Computed values

TaMnO4 (I41md, no. 109), transition: Curie by r²SCAN fit to orders => paramagnetic Curie temperature θp by total-energy mapping of magnetic orders 238 K, magnon bandwidth from energy mapping 61 meV, Dsw (energy-mapping method) 63 meV Å²
CrVO5P (C2/c, no. 15), transition: Néel by r²SCAN+rVV10 fit to orders => paramagnetic Curie temperature θp by total-energy mapping of magnetic orders -1023 K, magnon bandwidth from energy mapping 144 meV, spin-wave velocity (total-energy mapping) 31.9 km s⁻¹
ilmenite-type MnNiO3, transition: Curie by r²SCAN+U fit to orders => paramagnetic Curie temperature θp by total-energy mapping of magnetic orders -181 K, magnon bandwidth from energy mapping 77 meV, Dsw (energy-mapping method) 520 meV Å²
Mn2Ba2O5 (Cmcm, no. 63), transition: Néel by r²SCAN+U fit to orders => paramagnetic Curie temperature θp by total-energy mapping of magnetic orders -845 K, magnon bandwidth from energy mapping 104 meV, spin-wave velocity (total-energy mapping) 35.8 km s⁻¹
CoLa4LiO8 (Cmmm, no. 65), transition: Néel by r²SCAN+U fit to orders => paramagnetic Curie temperature θp by total-energy mapping of magnetic orders -28 K
Ni2SnS4 (Cmmm), transition: Néel by r²SCAN fit to orders => paramagnetic Curie temperature θp by total-energy mapping of magnetic orders -1432 K
CrNaRb2F5 (P4/mmm, no. 123), transition: Néel by r²SCAN+U fit to orders => paramagnetic Curie temperature θp by total-energy mapping of magnetic orders -131 K
V2Nb2O7F5 (P1, no. 1), transition: Curie by PBE+U fit to orders => paramagnetic Curie temperature θp by total-energy mapping of magnetic orders -1 K
NiLiF3 (P1, no. 1), transition: Curie by r²SCAN+rVV10 fit to orders => paramagnetic Curie temperature θp by total-energy mapping of magnetic orders -43 K
CuMnAsS (Cmcm, no. 63), transition: Néel by r²SCAN fit to orders => paramagnetic Curie temperature θp by total-energy mapping of magnetic orders -437 K
CrMnNaO4 (Imma, no. 74), transition: Curie by r²SCAN+U fit to orders => paramagnetic Curie temperature θp by total-energy mapping of magnetic orders 168 K, magnon bandwidth from energy mapping 54 meV, Dsw (energy-mapping method) 30 meV Å²
Mn3Rb2S4 (Ibam, no. 72), transition: Néel by r²SCAN fit to orders => paramagnetic Curie temperature θp by total-energy mapping of magnetic orders -1842 K
Tl3OsO5 (Pmma), transition: Néel by r²SCAN fit to orders => paramagnetic Curie temperature θp by total-energy mapping of magnetic orders -47 K, magnon bandwidth from energy mapping 52 meV
PdMnF4 (I-4m2, no. 119) by r²SCAN+U fit to orders => paramagnetic Curie temperature θp by total-energy mapping of magnetic orders -113 K, T_N^MF (total-energy mapping) 554 K
Fe2BaO2S2 (Pmna, no. 53), transition: Néel by r²SCAN fit to orders => paramagnetic Curie temperature θp by total-energy mapping of magnetic orders -2347 K, magnon bandwidth from energy mapping 303 meV, spin-wave velocity (total-energy mapping) 96.3 km s⁻¹
Na2FeF4 (Pbam), transition: Curie by r²SCAN+U fit to orders => paramagnetic Curie temperature θp by total-energy mapping of magnetic orders 7 K